Simulation summary

r2SCAN meta-GGA predicts that neutral interstitial copper (Cu_i) in MoNiF6 in R-3 (cell size N_atoms = 32) has a total magnetization of the cell of 1 μ_B. TM gives a neutral missing arsenic atom (VAs) (next to 2 Al and 2 Ga) in AlGa5N4As2 in Cm (cell size N_atoms = 36) (remark: doubtful) a total magnetization of the cell of 0.260 μ_B and a maximum local spin moment of 0.015 μ_B.